{"formula": "trigonal BaSrAl2Ga2O8", "sg": "P-3, #147", "xc": "LDA", "remark": "doubtful: the cell and its end members may not have kept one structure", "energy relative to the composition-weighted average of BaSrAl4O8 and BaSrGa4O8 in their P-31m forms [meV atom⁻¹]": 0.265}
{"formula": "trigonal BaSrAlGa3O8", "sg": "P3, #143", "xc": "r2SCAN", "remark": "doubtful: the cell and its end members may not have kept one structure", "energy relative to the composition-weighted average of BaSrAl4O8 and BaSrGa4O8 in their P-31m forms [meV atom⁻¹]": 1.108}